DFT results

The (20-1) surface of Cs3AlBi2 in C2/m was studied in r²SCAN+rVV10, where its IP equals 2.51 eV.